Computed values

Calculations on a metal–ferroelectric–metal stack (P4mm KNbO3 (001) film, IrAl (001) electrodes with Ir termination, short-circuited) (KO-terminated film of 17 cation planes, IrAl electrodes (CsCl structure) coherently strained to the film, sharp interfaces, monodomain) with r²SCAN+rVV10 (remark: not checked against measurements; the electrode is strained by up to 6.1%) yield an out-of-plane strain at the film centre with respect to bulk constrained to the same in-plane lattice of -0.8 %.

With r²SCAN+rVV10, we obtain for ferroelectric t-PbTiO3(001) (P4mm) between (001)-oriented palladium plates with no voltage across them (17 cation planes thick, ending in TiO2, fcc Pd strained to fit the film, abrupt single-domain model) (remark: not checked against measurements) an out-of-plane strain at the film centre with respect to bulk constrained to the same in-plane lattice of -2.0 % and a mean bulk cation–anion polar displacement along the out-of-plane direction of 0.41 Å.

With r²SCAN+rVV10, we obtain for ferroelectric t-PbTiO3(001) (P4mm) between (001)-oriented platinum plates with no voltage across them (17 cation planes thick, ending in TiO2, fcc Pt strained to fit the film, abrupt single-domain model, with Zr in place of all the outermost cations at its top interface, polarized toward the top interface) (remark: not checked against measurements) an out-of-plane strain at the film centre with respect to bulk constrained to the same in-plane lattice of 1.4 % and a mean bulk cation–anion polar displacement along the out-of-plane direction of 0.41 Å.

Calculations on ferroelectric t-KNbO3(001) (P4mm) between (001)-oriented palladium plates with no voltage across them (16 cation planes thick, ending in NbO2 below and KO above, fcc Pd strained to fit the film, abrupt single-domain model, polarized toward the top interface) with r²SCAN+rVV10 (remark: not checked against measurements) yield an out-of-plane strain at the film centre with respect to bulk constrained to the same in-plane lattice of 0.4 % and a mean bulk cation–anion polar displacement along the out-of-plane direction of 0.14 Å.

Calculations on tetragonal (P4mm) PbTiO3(001) sandwiched between SrO-terminated SrRuO3(001) electrodes under short-circuit conditions (single-domain TiO2-terminated slab at -1% biaxial misfit strain, 17 cation layers thick, cubic perovskite SrRuO3 constrained to the slab's in-plane lattice, abrupt contacts) with r²SCAN+rVV10 (remark: not checked against measurements) yield an out-of-plane strain at the film centre with respect to bulk constrained to the same in-plane lattice of -5.3 % and a mean bulk cation–anion polar displacement along the out-of-plane direction of 0.47 Å.

With r²SCAN+rVV10, we obtain for a ferroelectric o-phase (Pca21) Hf0.5Zr0.5O2 (001) layer between two grounded Ti-terminated TiN (111) contacts (8 cation planes thick, ordered alloy, rock-salt TiN strained to fit the film, abrupt single-domain model, polarization counted from cubic fluorite, with 1 O added for each outermost cation at its top interface, polarized toward the top interface) (remark: not checked against measurements) an out-of-plane strain at the film centre with respect to bulk constrained to the same in-plane lattice of 0.1 % and a mean bulk cation–anion polar displacement along the out-of-plane direction of 0.29 Å.

Calculations on a shorted capacitor of tetragonal (P4mm) KNbO3 (001) between V(001) electrodes (17 cation planes thick, ending in NbO2, bcc V strained to fit the film, abrupt single-domain model) with r²SCAN+rVV10 (remark: not checked against measurements; the electrode is strained by up to 5.8%) yield an out-of-plane strain at the film centre with respect to bulk constrained to the same in-plane lattice of -0.8 %.

With r²SCAN+rVV10, we obtain for ferroelectric t-KNbO3(001) (P4mm) between (001)-oriented silver plates with no voltage across them (16-cation-layer film, bottom/top termination NbO2/KO, fcc-Ag strained to the film lattice, abrupt monodomain model, upward polarization obtained by spontaneous switching of the downward state) (remark: not checked against measurements) an out-of-plane strain at the film centre with respect to bulk constrained to the same in-plane lattice of 0.9 % and a mean bulk cation–anion polar displacement along the out-of-plane direction of 0.14 Å.

Calculations on a BaTiO3(001) thin-film capacitor (polar tetragonal P4mm phase) with TiN(001) electrodes at zero bias (short circuit) (16 cation planes thick, ending in TiO2 below and BaO above, rock-salt TiN strained to fit the film, abrupt single-domain model, polarized away from the top interface) with r²SCAN+rVV10 (remark: not checked against measurements; the electrode is strained by up to 6.1%) yield an out-of-plane strain at the film centre with respect to bulk constrained to the same in-plane lattice of 0.0 %.

With r²SCAN+rVV10, we obtain for tetragonal (P4mm) PbZr0.5Ti0.5O3(001) sandwiched between VO2-terminated SrVO3(001) electrodes under short-circuit conditions (17 cation planes thick, ending in PbO, ordered alloy, cubic perovskite SrVO3 strained to fit the film, abrupt single-domain model) (remark: not checked against measurements) an out-of-plane strain at the film centre with respect to bulk constrained to the same in-plane lattice of -0.8 % and a mean bulk cation–anion polar displacement along the out-of-plane direction of 0.42 Å.

With r²SCAN+rVV10, we obtain for a shorted capacitor of tetragonal (P4mm) PbTiO3 (001) between MoO2-ended SrMoO3(001) electrodes (17 cation planes thick, ending in PbO, cubic perovskite SrMoO3 strained to fit the film, abrupt single-domain model) (remark: not checked against measurements) an out-of-plane strain at the film centre with respect to bulk constrained to the same in-plane lattice of -2.4 % and a mean bulk cation–anion polar displacement along the out-of-plane direction of 0.41 Å.

With r²SCAN+rVV10, we obtain for ferroelectric t-BaTiO3(001) (P4mm) between (001)-oriented platinum plates with no voltage across them (17 cation layers, TiO2-terminated, -1% biaxial strain, fcc Pt strained to match the film, abrupt interfaces, single domain) (remark: not checked against measurements) an out-of-plane strain at the film centre with respect to bulk constrained to the same in-plane lattice of -0.5 % and a mean bulk cation–anion polar displacement along the out-of-plane direction of 0.17 Å.

Calculations on a metal–ferroelectric–metal stack (P4mm BaTiO3 (001) film, NiAl (001) electrodes with Ni termination, short-circuited) (16 cation planes thick, ending in TiO2 below and BaO above, CsCl-type NiAl strained to fit the film, abrupt single-domain model, polarized toward the top interface) with r²SCAN+rVV10 (remark: not checked against measurements) yield an out-of-plane strain at the film centre with respect to bulk constrained to the same in-plane lattice of 0.0 % and a mean bulk cation–anion polar displacement along the out-of-plane direction of 0.14 Å.

With r²SCAN+rVV10, we obtain for a shorted capacitor of tetragonal (P4mm) BaTiO3 (001) between Al(001) electrodes (16 cation planes thick, ending in TiO2 below and BaO above, fcc Al strained to fit the film, abrupt single-domain model, polarized toward the top interface, polarity named as it started) (remark: not checked against measurements; the film lost most of its polarization as it relaxed; an electrode reconstructed) an out-of-plane strain at the film centre with respect to bulk constrained to the same in-plane lattice of -1.1 %.

With r²SCAN+rVV10, we obtain for a PbTiO3(001) thin-film capacitor (polar tetragonal P4mm phase) with TiN(001) electrodes at zero bias (short circuit) (16 cation planes thick, ending in TiO2 below and PbO above, rock-salt TiN strained to fit the film, abrupt single-domain model, polarized toward the top interface) (remark: not checked against measurements; the electrode is strained by up to 8.1%) an out-of-plane strain at the film centre with respect to bulk constrained to the same in-plane lattice of -0.5 %.

Calculations on a wurtzite GaN(0001) film sandwiched between Ta-terminated TaN(111) electrodes under short-circuit conditions (8 cation layers thick, rock-salt TaN strained to match the film, single domain) with r²SCAN+rVV10 (remark: not checked against measurements; an interface reacted) yield an out-of-plane strain at the film centre with respect to bulk constrained to the same in-plane lattice of -0.2 %.

With r²SCAN+rVV10, we obtain for a shorted capacitor of tetragonal (P4mm) KNbO3 (001) between TiN(001) electrodes (17 cation planes thick, ending in NbO2, rock-salt TiN strained to fit the film, abrupt single-domain model) (remark: not checked against measurements; the electrode is strained by up to 6.0%) an out-of-plane strain at the film centre with respect to bulk constrained to the same in-plane lattice of -0.4 %.

Calculations on a w-GaN(0001) parallel-plate capacitor (NiAl(110) plates, shorted, V = 0) (monodomain ferroelectric 8 cation layers thick, CsCl-type NiAl constrained to its in-plane lattice, abrupt interfaces) with r²SCAN+rVV10 (remark: not checked against measurements) yield an out-of-plane strain at the film centre with respect to bulk constrained to the same in-plane lattice of -0.1 % and a mean bulk cation–anion polar displacement along the out-of-plane direction of 0.64 Å.

Calculations on a metal–ferroelectric–metal stack (P4mm BaTiO3 (001) film, CoAl (001) electrodes with Co termination, short-circuited) (TiO2-terminated film of 17 cation planes, CoAl electrodes (CsCl structure) coherently strained to the film, sharp interfaces, monodomain) with r²SCAN+rVV10 (remark: not checked against measurements) yield an out-of-plane strain at the film centre with respect to bulk constrained to the same in-plane lattice of -0.4 % and a mean bulk cation–anion polar displacement along the out-of-plane direction of 0.14 Å.

Calculations on the Au(111)/w-ZnO(0001)/Au(111) capacitor in short circuit (8 cation planes in the film, lattice mismatch taken up by straining the fcc gold, sharp-interface monodomain model) with r²SCAN+rVV10 (remark: not checked against measurements; an electrode reconstructed) yield an out-of-plane strain at the film centre with respect to bulk constrained to the same in-plane lattice of -0.4 %.

Calculations on a wurtzite GaN(0001) capacitor with B-terminated TiB2(0001) electrodes under short-circuit boundary conditions (monodomain ferroelectric 8 cation layers thick, AlB2-type TiB2 constrained to its in-plane lattice, abrupt interfaces) with r²SCAN+rVV10 (remark: not checked against measurements; the electrode is strained by up to 5.2%) yield an out-of-plane strain at the film centre with respect to bulk constrained to the same in-plane lattice of 0.1 %.